First-principles data

PBEsol gives triclinic ordered Sc2Te1.75Se1.25 (space group P1, #1) an energy of mixing from Sc2Te3 and Sc2Se3 in the Fddd structure of 21.13 meV/atom.